Crystal  Space group  Case  Method  Result
rhombohedral Pb2TiSnO6  R3m, No. 160  -  GW (G0W0@PBEsol)  theoretical bandgap 3.6 eV
monoclinic ordered Mg0.5Zn0.5Cl2  C2/m, No. 12  sheet, 2 monolayers  r2SCAN+D3(BJ)  conduction band minimum below the vacuum level 3.1 eV
monoclinic BiSbSeTe2  Cm, No. 8  tellurium-site bromine (site 1 of 4), 1 out of 12  PBE0  theoretical widest band gap in the vicinity of the Fermi level 0.423 eV; theoretical electronic gap between occupied and empty levels 0.000 eV
monoclinic Mg3Al2Cd2  Cm, No. 8  -  LDA  average nearest-neighbor distance around Al (CN = 12) 3.004 angstrom; average nearest-neighbor distance around Cd (CN = 12) 3.010 angstrom
anti-ThCr2Si2-type Gd2BiO2(101) surface  -  slab thickness = 7.4 Å  PBEsol  net magnetic moment μ 2.8 μB/atom
trigonal ordered In0.5Ga0.5P0.5Sb0.5(11-20) surface  P3m1, No. 156  slab thickness = 4.2 Å  PBEsol  ionization potential (IP) 5.3 eV
rhombohedral ordered GaSe0.5S0.5  R3m, No. 160  sheet, 3 monolayers  HSE06@PBE  theoretical Eg (direct) 2.120 eV
trigonal BiAlS3  P3m1, No. 156  sheet, 2 monolayers  PBE+D4  cleaving energy 0.4 J m⁻²
tetragonal TiVO4(100) surface  I-4m2, No. 119  slab thickness = 7.5 Å  PBE  density of states within about 0.2 eV of the Fermi energy 0.350 states/eV per atom; electron spin polarization in an energy window around EF 73.02 %; maximum site-projected spin moment 1.051 Bohr magnetons
orthorhombic lithium tantalate (LiTaO3)  Cmcm, No. 63  (010) slab, slab thickness = 11.3 Å  PBEsol  surface energy γ 3.1 J m⁻²
monoclinic Os3Sn15O14  Cm, No. 8  neutral vacancy on the tin sublattice (site 5 of 11), supercell of 32 atoms  r2SCAN+D3(BJ)-ATM  net spin magnetisation per cell 2 Bohr magnetons; maximum site-projected spin moment 0.322 Bohr magnetons
orthorhombic W3Ge2Si4  Fmm2, No. 42  neutral vacancy on the silicon sublattice (next to 2 Ge, 3 Si and 5 W), supercell of 27 atoms  rSCAN  density of states within about 0.4 eV of the Fermi energy 0.327 states/eV per atom